Computed values

Task: estimate the r2SCAN+rVV10 result for GeSi in Pnma.
Answer: total magnetic moment per atom 0.00 μB per atom

Task: estimate the HSE06 result for AuKTe in P6$_3$/mmc.
Answer: total magnetic moment per atom 0.00 μB per atom

Q: What does r²SCAN give for CoCu$_3$ in P$\bar{6}$m2 (remark: the magnetic order is undecided)?
A: The total magnetic moment per atom is 0.00 μB per atom.

Q: What does r²SCAN give for Fe$_2$O$_4$Sr in P2$_1$?
A: The total magnetic moment per atom is 0.00 μB per atom.